DFT results

LaScSn (I4/mmm)
functional: r2SCAN meta-GGA
nearest neighbours (Sc–Sn): 3.08 Å
nearest neighbours (La–Sn): 3.37 Å